HSE06 hybrid DFT gives a C–vacancy defect pair (C_B–V_N) in hexagonal BN (at the measured lattice, charge +1, spin 1/2, about C2v symmetry, nucleus: B with 3 N at 1.42 to 1.48 Å, 2.42 Å from the atom with the most spin, mean of 2 alike) (remark: in a test radical the isotropic part was over 25% off the all-electron value) a smallest-magnitude ¹¹B A-tensor principal component of 22.9 MHz, a boron-11 HFC principal value (second largest in magnitude) of 22.9 MHz, a largest-magnitude principal value of the ¹¹B hyperfine tensor of 32.2 MHz and a core-polarization correction to the ¹¹B Fermi-contact hyperfine coupling of -2.82 MHz.